Computed values

formula & space group & functional & remark & result & experiment \\
\hline
rhombohedral NaBe$_{2}$CrO$_{4}$ & R$\bar{3}$m & r2SCAN+U & - & calculated energy band gap 3.83 eV & - \\
Sr2YRuO6 & P21/c & r²SCAN & - & calculated smallest direct band-gap energy E$_{g}$,dir 1.29 eV & - \\
orthorhombic Na$_{2}$BaSe$_{2}$ & Cmc2$_{1}$ & r2SCAN+rVV10 & - & net magnetic moment μ 0.00 μ_B/atom & - \\
monoclinic MnScO$_{3}$ & P2$_{1}$/c & r2SCAN+U & the magnetic order is undecided & net magnetic moment μ 0.80 μ_B/atom & - \\
trigonal BaSrBe$_{2}$O(BO$_{3}$)$_{2}$ & P312 & r2SCAN+rVV10 & - & net magnetic moment μ 0.00 μ_B/atom & - \\
hexagonal H (hydrogen) & P6$_{3}$/mmc & diffusion Monte Carlo on cohesion (with LDA's fixed nodes) & - & atomisation energy per atom calculated with diffusion QMC 2.38 eV per atom & H2 (solid, P63/mmc): cohesive energy 2.25 eV per atom (heat of atomization at melting point) \\
tetragonal Sr$_{2}$HfTiO$_{6}$ & I4/m & r2SCAN, harmonic & - & r2SCAN frequency of the lowest optical mode at Γ (negative values denote imaginary frequencies) -9 cm^-1; max. phonon frequency at q = 0 (r2SCAN, without NAC) 830 cm^-1; ω$_{min}$ at cell-doubling q-points (r2SCAN, negative if imaginary) 29 cm^-1; highest r2SCAN phonon frequency 830 cm^-1 & - \\
orthorhombic RaMn$_{2}$ThO$_{6}$ & Pmc2$_{1}$ & r²SCAN & - & atomic volume 12.6 A^3/atom & - \\